Calculated properties

At the r2SCAN meta-GGA level, H-type La2Si2O7 (P-1) shows a vibrational contribution to the free energy at 50 K of 80 meV atom⁻¹, a vibrational contribution to the free energy at 100 K of 78 meV atom⁻¹, a vibrational contribution to the free energy at 200 K of 69 meV atom⁻¹, a vibrational contribution to the free energy at 298 K of 53 meV atom⁻¹, a vibrational contribution to the free energy at 600 K of -29 meV atom⁻¹ and a vibrational contribution to the free energy at 1000 K of -191 meV atom⁻¹.